First-principles data

At the v2-sregTM level, tetragonal ZnRh3Ag2 [P4/mmm, #123] shows a magnetic moment of 0.2 μB/atom.
According to r²SCAN, trigonal Fe2SrO6 [P-31m, #162] (remark: not the ground state) has a magnetic moment of 0.7 μB/atom.
According to GGA-PBEsol, orthorhombic MnTi3Ba2As4O2 [Fmmm, #69] has a magnetic moment of 0.3 μB/atom.
Measurements on AlMn2V (Fm-3m) find a saturation moment per atom of 0.5 μB (L2_1 Heusler). According to r2SCAN+rVV10, cubic AlMn2V [Fm-3m, #225] (remark: doubtful) has a magnetic moment of 1.0 μB/atom.
According to r²SCAN, VSe [P63/mmc] (-1% uniaxial strain along [0001]) (remark: not the ground state) has a magnetic moment of 1.5 μB/atom.
According to GGA-PBEsol, orthorhombic HgGa3Ni2Co2 [Fmmm, #69] has a magnetic moment of 0.2 μB/atom.
At the GGA-PBEsol level, cubic GaRh2Mn [Fm-3m, #225] (+1.5% uniaxial strain along [001], other dimensions held) shows a magnetic moment of 1.0 μB/atom.
At the HSE03 level, monoclinic ordered RbVBr1.5Cl1.5 [Pm, #6] (remark: not the ground state) shows a magnetic moment of 0.6 μB/atom.
At the optB88-vdW level, monoclinic Pt3Fe2Mn [P2/m, #10] (on the lattice of MnFe2Ni3) (remark: doubtful) shows a magnetic moment of 0.3 μB/atom.
According to TASK, cubic InAu2Ce [Fm-3m, #225] has a magnetic moment of 0.2 μB/atom.
According to r2SCAN+rVV10, MnPt2Ni9 [P-3m1] has a magnetic moment of 1.0 μB/atom.
At the WC level, FeCo3B2 [Fmm2] shows a magnetic moment of 0.9 μB/atom.
According to r²SCAN, cubic Fe2La [Fd-3m, #227] has a magnetic moment of 1.4 μB/atom.
According to GGA-PBEsol, orthorhombic Pt3CoO6 [Cmmm, #65] (remark: not the ground state) has a magnetic moment of 0.3 μB/atom.
According to HSE, tetragonal Al2InMn [I4/mmm, #139] has a magnetic moment of 1.0 μB/atom.
At the r²SCAN level, tetragonal Mo2CaO4 [I41/amd, #141] shows a magnetic moment of 0.0 μB/atom.
At the WC level, La2CoNi5Cu4 [Cmmm] shows a magnetic moment of 0.1 μB/atom.
At the LDA level, tetragonal CuAg2Co [P4/mmm, #123] shows a magnetic moment of 0.4 μB/atom.
At the HSE level, orthorhombic PdNiFe2 [Cmmm, #65] shows a magnetic moment of 1.9 μB/atom.
At the HSE level, Mn2HfGeN4 [Cm] (remark: not the ground state) shows a magnetic moment of 1.2 μB/atom.
At the GGA-PBEsol level, monoclinic VHfSi2O7 [C2, #5] (at 3 GPa) shows a magnetic moment of 0.3 μB/atom.
According to r²SCAN, tetragonal ordered LaCoSn0.5Si0.5 [P4mm, #99] has a magnetic moment of 0.5 μB/atom.
Measurements on unstrained Fe (bcc α) find a saturation moment per atom of 2.2 μB. According to r²SCAN, A15 Fe [Pm-3n] (+1.2% biaxial strain in the (001) plane) has a magnetic moment of 2.7 μB/atom.
According to optB88-vdW+U, corundum V2O3 has a magnetic moment of 0.8 μB/atom.